Calculated properties

Compound, Space group, System, Theory, Remark, Result
4H-SiC, P6_3mc, "N interstitial neighboring P on the Si site (N_i–P_Si), 4H polytype, charge +1, C1 symmetry, local vibrational mode: the 4th highest of 4, in a phonon gap", r²SCAN, -, kinetic energy distribution (KED) fraction for the P atom in the defect 0.05; kinetic energy fraction of the mode localized on a Si atom near the defect 0.04
Ge-I, -, "O interstitial neighboring substitutional C (O_i–C_Ge), at the measured lattice, charge 0, Cs symmetry, local vibrational mode: the 3rd highest of 5", r²SCAN, -, kinetic energy distribution (KED) fraction for the C atom in the defect 0.92; kinetic energy fraction of the mode localized on a Ge neighbor at 1.76 Å from the defect O 0.04; vibration angle of the defect's C atom from a ⟨100⟩ direction 8 °
wurtzite AlN, P6_3mc, "Sc on the Al site neighboring B on the Al site (Sc_Al–B_Al), charge 0, C1 symmetry, local vibrational mode: the 2nd highest of 2, mostly of atoms other than the defect's B, in a phonon gap", r²SCAN, -, kinetic energy fraction of the mode localized on a Sc atom near the defect 0.03
alpha-quartz GeO2, P3_121, "Si on the Ge site neighboring Si on the Ge site (Si_Ge–Si_Ge), charge 0, C1 symmetry, local vibrational mode: the 2nd highest of 16", r²SCAN, -, fraction of the mode's kinetic energy on an O atom 1.63 Å from the defect's Si (largest fraction among 4 such atoms) 0.19; fraction of the mode's kinetic energy on an O atom 1.62 Å from the defect's Si (larger fraction of 2 such atoms) 0.17; mode kinetic energy fraction on O at 1.62 Å from the defect Si atom (lower value of 2 such neighbors) 0.15; kinetic energy distribution (KED) fraction for the 2nd most contributing of 4 O atoms located 1.63 Å from the defect Si 0.11; fraction of the mode's kinetic energy on an O atom 1.63 Å from the defect's Si (3rd largest fraction among 4 such atoms) 0.11; mode kinetic energy fraction on the 4th largest contributor of the 4 O neighbours 1.63 Å from the defect's Si 0.10
cubic diamond (C), -, "C interstitial neighboring substitutional As (C_i–As_C), charge -1, Cs symmetry, local vibrational mode: the 3rd highest of 5 found about its light atoms, mostly of atoms other than the defect's C", r²SCAN, "the defect has a further local mode, which wasn't calculated", "fraction of the mode's kinetic energy on one C atom 1.33 Å from the defect C atom 0.31; fraction of the mode's kinetic energy on a nearby C atom (largest contribution among 4 such atoms) 0.15; fraction of the mode's kinetic energy on a nearby C atom (2nd largest contribution among 4 such atoms) 0.14; fraction of the mode's kinetic energy on one C atom 1.38 Å from the defect C atom 0.12; fraction of the mode's kinetic energy on a nearby C atom (3rd largest contribution among 4 such atoms) 0.06; modal KE fraction (nearby C, 4th highest value of 4) 0.04"
zinc-blende InP, -, "P antisite on the In site neighboring Mg on the In site (P_In–Mg_In), charge -1, C1 symmetry, local vibrational mode: the 11th highest of 14 found about its light atoms, in a phonon gap", r²SCAN, further local modes may be missing, kinetic energy distribution (KED) fraction for the P atom in the defect 0.59; kinetic energy distribution (KED) fraction for the Mg atom in the defect 0.09; fraction of the mode's kinetic energy on one P atom 2.23 Å from the defect P atom 0.08; fraction of the mode's kinetic energy on one P atom 2.28 Å from the defect P atom 0.02; kinetic energy fraction of the mode localized on a P neighbor at 2.51 Å from the defect Mg 0.02; vibration angle of the defect's P atom from a ⟨111⟩ direction 6 °
zinc-blende GaP, F-43m, "O on the P site neighboring N on the P site (O_P–N_P), charge 0, Cs symmetry, local vibrational mode: the 3rd highest of 5", r²SCAN, -, kinetic energy distribution (KED) fraction for the N atom in the defect 0.87; kinetic energy fraction of the mode localized on a Ga neighbor at 2.06 Å from the defect N 0.04; vibration angle of the defect's N atom from a ⟨111⟩ direction 3 °
zinc-blende AlAs, -, "Si on the Al site neighboring O on the As site (Si_Al–O_As), charge 0, C3v symmetry, local vibrational mode: the 7th highest of 8, shared by the defect's O and Si, in a phonon gap", r²SCAN, -, fraction of the mode's kinetic energy on an Al atom 1.90 Å from the defect's O (largest fraction among 3 such atoms) 0.03; kinetic energy distribution (KED) fraction for the 2nd most contributing of 3 Al atoms located 1.90 Å from the defect O 0.03; fraction of the mode's kinetic energy on an Al atom 1.90 Å from the defect's O (3rd largest fraction among 3 such atoms) 0.02; vibration angle of the defect's Si atom from a ⟨111⟩ direction 0 °
2H-WSe2, P63/mmc, "O on Se's site next to interstitial H, 2H polytype, at the measured lattice, charge +1, C3v symmetry, local vibrational mode: the 2nd highest of 4, a bend or wag of H across its bond to O, 2-fold degenerate", r²SCAN, -, kinetic energy distribution (KED) fraction for the H atom in the defect 0.88; kinetic energy distribution (KED) fraction for the O atom in the defect 0.12
wurtzite GaN, P6_3mc, "Li on the Ga site neighboring Fe on the Ga site (Li_Ga–Fe_Ga), charge -2, Cs symmetry, local vibrational mode: the 3rd highest of 9, mainly a stretch of N-Li, in a phonon gap", r²SCAN, -, kinetic energy distribution (KED) fraction for the Li atom in the defect 0.54; fraction of the mode's kinetic energy on an N atom 2.02 Å from the defect's Li (larger fraction of 2 such atoms) 0.27; mode kinetic energy fraction on N at 2.02 Å from the defect Li atom (lower value of 2 such neighbors) 0.06; inclination to the c axis of the motion of the lithium atom in the defect 81 °